Simulation summary

crystal & symmetry & method & result \\
\hline
tetragonal LaCo2SiP & #107 & r2SCAN & intraband plasma frequency 4.05 eV; square root of the mean-square Fermi velocity 4.50 ×10⁵ m/s; resistivity–mean free path product (ρλ) 14.4 ×10⁻¹⁶ Ω m²; lowest Drude plasma frequency 3.58 eV; ωp,max 4.85 eV; ρλ product along the best axis 10.6 ×10⁻¹⁶ Ω m² \\
tetragonal Cs2Rb4Au2O & #139 & r2SCAN & intraband plasma frequency 2.16 eV; square root of the mean-square Fermi velocity 3.30 ×10⁵ m/s; resistivity–mean free path product (ρλ) 37.4 ×10⁻¹⁶ Ω m²; lowest Drude plasma frequency 2.08 eV; ωp,max 2.20 eV; ρλ product along the best axis 35.7 ×10⁻¹⁶ Ω m² \\
tetragonal Y2Ru & #140 & r2SCAN & intraband plasma frequency 3.28 eV; square root of the mean-square Fermi velocity 4.06 ×10⁵ m/s; resistivity–mean free path product (ρλ) 20.3 ×10⁻¹⁶ Ω m²; lowest Drude plasma frequency 3.10 eV; ωp,max 3.62 eV; ρλ product along the best axis 18.8 ×10⁻¹⁶ Ω m² \\
cubic Co10SnB3 & #225 & r2SCAN & intraband plasma frequency 2.30 eV; square root of the mean-square Fermi velocity 1.44 ×10⁵ m/s; resistivity–mean free path product (ρλ) 20.2 ×10⁻¹⁶ Ω m²; spin polarization of the current 66 % \\
rhombohedral CoPdGe4 & #166 & r2SCAN & intraband plasma frequency 4.65 eV; square root of the mean-square Fermi velocity 6.51 ×10⁵ m/s; resistivity–mean free path product (ρλ) 16.4 ×10⁻¹⁶ Ω m²; lowest Drude plasma frequency 3.80 eV; ωp,max 5.03 eV; ρλ product along the best axis 14.7 ×10⁻¹⁶ Ω m² \\
Ca2MgZn3 & R-3m & r2SCAN & intraband plasma frequency 5.55 eV; square root of the mean-square Fermi velocity 6.63 ×10⁵ m/s; resistivity–mean free path product (ρλ) 11.8 ×10⁻¹⁶ Ω m²; lowest Drude plasma frequency 5.25 eV; ωp,max 5.70 eV; ρλ product along the best axis 11.5 ×10⁻¹⁶ Ω m² \\
tetragonal In3SbTe2 & #139 & r²SCAN+rVV10 & intraband plasma frequency 5.99 eV; square root of the mean-square Fermi velocity 11.9 ×10⁵ m/s; resistivity–mean free path product (ρλ) 16.7 ×10⁻¹⁶ Ω m²; lowest Drude plasma frequency 5.06 eV; ωp,max 6.41 eV; ρλ product along the best axis 14.6 ×10⁻¹⁶ Ω m² \\
Zr5Ga2Sb2 & Cmce & r2SCAN & intraband plasma frequency 2.24 eV; square root of the mean-square Fermi velocity 2.44 ×10⁵ m/s; resistivity–mean free path product (ρλ) 25.4 ×10⁻¹⁶ Ω m²; lowest Drude plasma frequency 2.13 eV; ωp,max 2.42 eV; ρλ product along the best axis 22.1 ×10⁻¹⁶ Ω m² \\